Calculated properties

With RPBE, we obtain for diffusion of the N vacancy along the Σ13 (31-40) twin boundary in WC-type TaN (remark: not checked against measurements) a migration barrier (along [0001]) of 3.06 eV, a migration barrier (along [5-720]) of 4.52 eV, a migration barrier in the easiest direction minus the bulk's of -0.71 eV and a migration barrier in the easiest direction minus the bulk's, plus the segregation energy of -3.04 eV. With GGA-PBEsol, we obtain for Ti_i diffusion in diamond-cubic germanium (path: the lowest for long-range travel, charge +1) a migration barrier of 1.10 eV. Calculations on In-vacancy-assisted migration of In-site Zn in cubic indium oxide (path: the lowest for long-range travel, charge -4) with HSE06 hybrid DFT (remark: the pair may not be bound; not checked against measurements) yield a migration barrier of 1.98 eV. Calculations on Al_i diffusion in diniobium nitride (P-31m, No. 162) with PBEsol on r2SCAN geometries (remark: not checked against measurements) yield a migration barrier (within the (001) plane) of 1.59 eV, a migration barrier (in all three dimensions) of 2.25 eV, a solution energy at the highest saddle (against bulk Al) of 6.76 eV, an energy of the true interstitial above the lowest form, where it takes a host atom's site of 0.27 eV and a migration barrier as a true interstitial, never resting on a host atom's site of 1.33 eV.